Relaxed structures from a DFT study of an O vacancy near the interface of orthorhombic HfO2(100) on amorphous SiO2

They can include metastable forms and reference structures, such as a clean host or a free molecule. Learned potentials proposed many of the starting structures, and made any amorphous part.

A periodic cell (Hf100O347Si74), relaxed in HSE06:
521
Lattice="11.312 11.2991 0 -11.2096 11.2991 0 0 0 25.829" pbc="T T T"
O -1.614 7.974 0.013
O -0.095 10.223 0.041
O -1.559 19.278 0.018
O -0.038 21.521 0.046
O 2.876 6.016 0.157
O -6.314 7.645 0.223
O 4.941 7.648 0.216
O -4.501 12.382 0.163
O 6.768 12.38 0.151
O 2.931 17.313 0.162
O 0.343 6.769 0.322
O 7.242 8.85 0.263
O -4.016 8.852 0.269
O -1.938 13.212 0.295
O 9.327 13.214 0.294
O 0.399 18.073 0.327
O -8.808 10.919 0.398
O 2.447 10.922 0.385
O -6.339 15.451 0.434
O 4.922 15.45 0.424
Hf 2.449 13.138 0.945
Hf -2.131 15.421 0.949
Hf -2.181 4.118 0.958
Hf 1.092 4.964 0.959
Hf -8.812 13.138 0.962
Hf 1.145 16.264 0.96
Hf -7.704 9.289 1.079
Hf 3.548 9.297 1.083
Hf -0.009 8.574 1.193
Hf 0.046 19.877 1.203
Hf 4.619 5.884 1.287
Hf -4.461 10.686 1.274
Hf 6.807 10.687 1.26
Hf 4.672 17.174 1.294
Hf -3.066 7.383 1.404
Hf -0.788 11.911 1.432
Hf 10.47 11.91 1.434
Hf -5.328 14.097 1.365
Hf 5.931 14.095 1.355
Hf -3.014 18.685 1.403
O -2.507 10.717 1.76
O 8.757 10.71 1.753
O -6.999 12.931 1.838
O 4.272 12.909 1.786
O -0.343 15.006 1.848
O -0.39 3.706 1.853
O -4.704 6.192 1.881
O 1.855 8.434 1.893
O -4.655 17.493 1.88
O 1.912 19.745 1.901
O 0.932 1.098 2.446
O 2.015 3.395 2.437
O -5.959 10.065 2.405
O 5.311 10.057 2.396
O 0.992 12.394 2.447
O -3.535 14.626 2.417
O 7.719 14.625 2.421
O 2.064 14.694 2.432
O -2.404 5.592 2.579
O -7.109 7.882 2.643
O -1.377 7.908 2.556
O 4.153 7.877 2.638
O -2.353 16.895 2.572
O -1.325 19.209 2.559
O 3.211 5.563 2.652
O -0.269 10.194 2.671
O -4.756 12.321 2.73
O 6.512 12.316 2.721
O 3.256 16.869 2.655
O -0.212 21.497 2.679
O 0.722 6.128 2.938
O 0.771 17.431 2.944
O 7.478 8.648 2.983
O -3.786 8.653 2.982
O 3.017 10.686 3.019
O -5.905 15.3 3.04
O 5.341 15.308 3.028
O -1.494 1.629 3.11
O -8.231 10.73 3.053
O -1.441 12.927 3.109
Hf 0.277 2.832 3.609
Hf -4.229 5.099 3.643
Hf 2.416 7.296 3.606
Hf 4.642 11.813 3.596
Hf -6.631 11.857 3.64
Hf 0.311 14.139 3.607
Hf -4.173 16.399 3.641
Hf 2.466 18.602 3.613
Hf -2.024 9.662 3.708
Hf 9.244 9.663 3.712
Hf 3.437 4.053 4.003
Hf -0.99 6.277 4.015
Hf -5.632 8.57 3.958
Hf 5.635 8.559 3.956
Hf 1.26 10.836 3.973
Hf -9.99 10.86 3.984
Hf -3.288 13.108 4.008
Hf 7.971 13.108 4.014
Hf 3.47 15.359 4.009
Hf -0.944 17.578 4.014
O -0.929 4.225 4.529
O -5.452 6.507 4.48
O 5.806 6.505 4.478
O 1.25 8.751 4.499
O -3.193 11.062 4.529
O 8.069 11.06 4.527
O 3.538 13.267 4.46
O -0.908 15.523 4.519
O 1.309 20.061 4.506
O 0.491 1.288 5.029
O -1.73 8.075 5.044
O -6.22 10.322 5.02
O 5.047 10.319 5.011
O 0.561 12.584 5.014
O -3.939 14.852 5.045
O 7.327 14.858 5.048
O -1.679 19.373 5.046
O 2.732 5.807 5.107
O 2.792 17.104 5.109
O 1.733 3.502 5.208
O -2.818 5.802 5.198
O -7.333 8.051 5.239
O 3.925 8.054 5.234
O -0.587 10.338 5.244
O 1.722 14.836 5.209
O -2.775 17.103 5.199
O -5.081 12.589 5.287
O 6.206 12.596 5.304
O -0.539 21.637 5.251
O 0.175 6.512 5.723
O -4.338 8.797 5.676
O 6.922 8.795 5.675
O -8.811 11.041 5.736
O 2.457 11.049 5.71
O -6.562 15.556 5.706
O 4.708 15.551 5.713
O 0.227 17.814 5.719
O -2.088 13.319 5.75
O 9.172 13.323 5.754
Hf -2.19 4.068 6.279
Hf 4.548 6.328 6.258
Hf 0.072 8.596 6.251
Hf -4.441 10.85 6.263
Hf 6.822 10.853 6.263
Hf -8.918 13.072 6.271
Hf 2.343 13.092 6.261
Hf -2.148 15.366 6.28
Hf 4.605 17.619 6.261
Hf 0.124 19.899 6.251
Hf 1.362 5.104 6.642
Hf -3.178 7.397 6.579
Hf -7.625 9.633 6.604
Hf 3.634 9.641 6.598
Hf -0.893 11.926 6.596
Hf 10.363 11.926 6.601
Hf -5.399 14.163 6.628
Hf 5.883 14.167 6.649
Hf 1.406 16.412 6.646
Hf -3.13 18.697 6.581
O -4.863 6.205 7.104
O 1.91 8.526 7.126
O -4.819 17.504 7.101
O 1.962 19.816 7.13
O -0.36 3.951 7.157
O -2.626 10.786 7.16
O 8.633 10.787 7.164
O -7.106 13.023 7.158
O 4.16 13.038 7.179
O -0.318 15.259 7.16
O 0.818 1.128 7.588
O -1.401 7.929 7.624
O -5.869 10.199 7.639
O 5.39 10.203 7.633
O 0.875 12.433 7.576
O -1.351 19.226 7.625
O 3.141 5.64 7.671
O -3.615 14.723 7.691
O 7.656 14.727 7.701
O 3.192 16.938 7.675
O -2.514 5.662 7.812
O -7 7.94 7.837
O 4.259 7.943 7.832
O -0.268 10.173 7.795
O -2.471 16.96 7.812
O -0.218 21.468 7.799
O 1.979 3.378 7.915
O -4.72 12.451 7.931
O 6.545 12.455 7.942
O 2.031 14.676 7.907
O 0.767 6.234 8.329
O -3.762 8.523 8.322
O 7.497 8.525 8.321
O 0.815 17.534 8.336
O -1.528 1.742 8.414
O -8.194 10.775 8.365
O 3.066 10.778 8.357
O -1.475 13.039 8.409
O -5.982 15.229 8.403
O 5.288 15.239 8.412
Hf 0.181 2.867 8.925
Hf -4.34 5.194 8.886
Hf 2.494 7.397 8.852
Hf -2.072 9.696 8.854
Hf 9.188 9.695 8.856
Hf -6.488 11.93 8.931
Hf 4.77 11.935 8.93
Hf 0.231 14.167 8.921
Hf -4.297 16.488 8.88
Hf 2.545 18.694 8.857
Hf -10.045 10.777 9.133
Hf 1.217 10.779 9.128
Hf -1.09 6.393 9.162
Hf -1.044 17.69 9.162
Hf 3.41 4.018 9.329
Hf -5.581 8.665 9.273
Hf 5.677 8.667 9.27
Hf -3.317 13.212 9.318
Hf 7.947 13.213 9.327
Hf 3.463 15.316 9.328
O 1.206 8.728 9.638
O 1.258 20.026 9.644
O -5.585 6.572 9.672
O 5.671 6.571 9.667
O -0.984 4.328 9.81
O -0.936 15.625 9.809
O -3.025 11.213 9.935
O 8.238 11.213 9.94
O -7.696 13.245 9.963
O 3.565 13.248 9.967
O 0.624 1.214 10.091
O 0.677 12.515 10.084
O 2.719 5.811 10.232
O -1.7 8.133 10.211
O -6.12 10.43 10.225
O 5.14 10.43 10.224
O 2.772 17.108 10.234
O -1.65 19.431 10.211
O -0.597 10.338 10.328
O -0.547 21.634 10.332
O -2.881 5.948 10.369
O -3.94 14.995 10.378
O 7.323 14.998 10.385
O -2.835 17.245 10.367
O -7.392 8.163 10.509
O 3.868 8.164 10.503
O 1.598 3.525 10.601
O -5.055 12.746 10.584
O 6.207 12.748 10.59
O 1.647 14.825 10.596
O -4.29 8.918 10.941
O 6.97 8.917 10.939
O 0.002 6.539 10.994
O -6.577 15.587 11.029
O 4.683 15.586 11.032
O 0.05 17.836 10.995
O -2.155 2.198 11.13
O -9.007 10.81 11.098
O 2.253 10.812 11.092
O -2.107 13.496 11.124
Hf 4.441 6.379 11.41
Hf 0.122 8.632 11.411
Hf 4.493 17.676 11.415
Hf 0.172 19.929 11.414
Hf -2.254 4.256 11.468
Hf -9.048 12.845 11.486
Hf 2.212 12.846 11.484
Hf -2.206 15.554 11.464
Hf -4.554 10.924 11.636
Hf 6.707 10.924 11.636
Hf -1.266 11.707 11.645
Hf 9.996 11.706 11.65
Hf 1.229 5.25 11.828
Hf -3.058 7.531 11.815
Hf 1.279 16.549 11.828
Hf -3.009 18.829 11.813
O -4.9 6.334 12.134
Hf -5.321 14.337 12.075
Hf 5.94 14.338 12.079
O -4.851 17.634 12.131
O 1.814 8.209 12.27
Hf -7.926 9.465 12.282
Hf 3.337 9.468 12.275
O 1.863 19.506 12.275
O -0.447 3.976 12.491
O -0.399 15.274 12.488
O 0.282 1.475 12.589
O -2.826 11.045 12.556
O 8.434 11.045 12.559
O 0.331 12.775 12.585
O 3.007 5.787 12.801
O 3.056 17.086 12.803
O -1.394 8.156 12.857
O -0.303 10.285 12.899
O -7.747 12.298 12.928
O 3.513 12.298 12.926
O -1.346 19.455 12.858
O -0.252 21.583 12.902
O -2.501 5.783 12.953
O -6.098 10.353 13.043
O 5.164 10.354 13.042
O -2.452 17.081 12.951
O -6.657 7.711 13.137
O 4.603 7.714 13.13
O -5.133 12.557 13.088
O 6.128 12.558 13.091
O 1.893 3.269 13.235
O 1.942 14.566 13.235
O -3.758 15.086 13.189
O 7.506 15.087 13.193
Si 0.282 2.864 13.391
Si 0.33 14.163 13.389
Si -5.176 7.199 13.545
Si 6.082 7.2 13.541
O -3.988 8.238 13.52
O 7.271 8.238 13.518
O -6.676 14.704 13.553
O 4.583 14.704 13.555
O 0.804 5.829 13.749
Si -6.431 11.807 13.743
Si 4.829 11.807 13.743
O 0.852 17.126 13.749
Si -0.947 9.255 13.988
Si -0.899 20.553 13.99
Si -3.46 5.135 14.112
O 2.723 9.841 14.148
Si -3.413 16.434 14.109
O -8.541 9.838 14.154
Si 2.281 6.104 14.29
Si 2.329 17.402 14.291
Si 3.161 3.495 14.353
Si 3.21 14.793 14.354
O -4.796 5.982 14.588
O -4.749 17.28 14.584
O -0.263 2.675 14.848
O 0.323 8.704 14.801
O -0.217 13.973 14.846
O 0.37 20.001 14.805
O 2.892 4.87 15.145
Si 1.896 8.904 15.148
O -2.072 9.593 15.099
O 9.185 9.595 15.1
O 2.939 16.167 15.146
O 2.55 7.418 15.161
O 2.595 18.715 15.165
Si 1.942 20.201 15.153
O -2.575 4.977 15.449
O -6.455 11.971 15.37
O 4.806 11.97 15.37
O -8.365 13.634 15.441
O 2.897 13.634 15.443
O -2.529 16.277 15.448
O -10.828 11.594 15.964
O 0.433 11.597 15.96
Si -0.234 1.762 16.178
Si -0.186 13.062 16.177
Si -7.123 13.119 16.332
Si 4.14 13.119 16.332
O -1.77 7.346 16.415
O -1.727 18.647 16.415
O -6.184 14.448 16.497
O 5.079 14.449 16.497
Si -2.062 8.935 16.594
O -1.736 12.861 16.583
O 9.527 12.862 16.581
Si -2.017 20.236 16.595
Si -1.875 5.763 16.691
O 1.821 9.513 16.667
Si -1.831 17.064 16.69
O 1.866 20.808 16.673
O -0.481 5.012 17.032
O -0.436 16.314 17.03
Si 0.588 10.454 17.121
Si 0.635 21.751 17.127
O 0.548 2.629 17.293
O 0.596 13.931 17.291
O -3.75 14.379 17.269
O 7.514 14.379 17.269
O -3.484 9.145 17.396
O 7.77 9.148 17.395
O -0.82 9.655 17.365
O -0.775 20.955 17.369
Si -5.207 14.886 17.706
Si 6.058 14.888 17.704
O -7.545 12.688 17.842
O 3.721 12.687 17.843
Si -2.558 13.472 17.826
Si 8.705 13.471 17.825
Si -0.218 3.807 18.095
O -2.662 5.565 18.071
Si -0.171 15.11 18.093
O -5.152 16.459 18.11
O 6.116 16.461 18.107
O -2.617 16.865 18.069
O -10.345 11.276 18.484
O 0.923 11.276 18.478
O -1.572 3.098 18.668
O -3.2 12.267 18.669
O 8.066 12.262 18.666
O -1.524 14.4 18.668
Si -4.196 8.906 18.86
Si 7.058 8.908 18.86
Si -3.954 5.805 18.967
O -5.679 14.06 19.008
O 5.585 14.065 19.008
Si -3.909 17.105 18.966
O -5.808 9.053 19.152
O 5.446 9.059 19.154
O 0.661 4.311 19.324
O -3.97 7.373 19.261
O 7.281 7.374 19.257
Si -6.976 13.152 19.307
Si 4.289 13.155 19.307
O 0.707 15.616 19.321
O 1.271 6.878 19.668
O 1.317 18.184 19.666
O -3.476 9.933 19.88
O 7.782 9.931 19.88
Si 0.335 10.92 19.939
Si 0.385 22.222 19.948
O -1.211 11.257 20.009
O 10.048 11.253 20.022
Si -2.788 11.385 19.951
Si 8.471 11.383 19.951
O 0.533 9.341 20.056
O -6.511 11.847 20.108
O 4.758 11.855 20.115
O 0.589 20.645 20.067
O -3.82 5.06 20.385
Si 1.156 5.417 20.356
O -8.184 8.709 20.379
O 3.07 8.71 20.383
O -7.931 13.959 20.357
O 3.329 13.965 20.35
O -3.771 16.362 20.386
Si 1.206 16.722 20.351
Si 1.538 8.212 20.549
Si 1.596 19.513 20.55
Si -6.579 8.78 20.574
Si 4.675 8.784 20.576
O 2.622 5.085 20.908
O 2.677 16.393 20.893
O -10.222 11.745 21.128
O 1.041 11.74 21.119
O -6.14 15.642 21.196
O 5.12 15.646 21.197
O -6.073 7.436 21.325
O 5.185 7.438 21.322
O -3.22 12.18 21.263
O 8.032 12.182 21.258
Si 3.558 3.892 21.408
Si 3.606 15.198 21.4
O 0.179 5.506 21.648
O 0.236 16.808 21.65
O -6.204 9.915 21.67
O 5.046 9.918 21.674
Si -6.528 11.484 21.688
Si 4.732 11.488 21.693
Si -4.638 15.917 21.669
Si 6.623 15.917 21.668
O 1.063 7.923 22.073
O 1.131 19.221 22.076
O -3.981 14.565 22.235
O 7.275 14.564 22.235
O 3.309 11.755 22.347
O -7.948 11.74 22.351
Si -3.973 12.972 22.409
Si 7.286 12.971 22.41
Si -9.518 11.957 22.549
Si 1.737 11.962 22.541
O -5.467 12.375 22.515
O 5.795 12.37 22.527
O -4.766 5.772 22.805
Si 0.449 6.608 22.811
O -4.72 17.071 22.805
Si 0.509 17.909 22.813
Si -5.797 7.022 22.867
Si 5.459 7.024 22.865
O 3.362 3.655 23.005
O 3.399 14.963 22.995
O 1.425 13.432 23.141
O 1.39 2.127 23.155
O 4.083 6.694 23.628
O 4.141 17.988 23.632
O -0.908 6.753 23.666
O -5.088 8.218 23.726
O 6.169 8.22 23.722
O -10.013 10.876 23.661
O 1.24 10.881 23.651
O -0.848 18.061 23.668
O 1.614 6.213 23.84
O -3.137 12.71 23.773
O 8.135 12.715 23.767
O 1.67 17.509 23.844
Si 2.513 2.841 24.124
Si 2.549 14.146 24.11
Si 2.821 6.955 24.641
Si 2.879 18.25 24.644
O 3.355 13.041 24.944
O -7.89 13.041 24.966
O 2.656 8.479 25.146
O 2.716 19.775 25.148
Si -5.386 8.679 25.227
Si 5.87 8.681 25.222
Si -10.107 11.065 25.244
Si 1.146 11.066 25.235
Si -1.113 6.43 25.256
Si -3.311 13.224 25.265
Si 7.958 13.227 25.26
Si -1.057 17.737 25.257
O 1.875 3.571 25.485
O -0.622 4.787 25.514
O 1.92 14.874 25.477
O -0.568 16.093 25.513
O -6.057 10.1 25.618
O 5.201 10.103 25.614
O -3.797 14.722 25.621
O 7.467 14.722 25.622
O 0.59 1.229 25.761
O -2.656 5.888 25.81
O 0.635 12.529 25.755
O -2.604 17.192 25.803
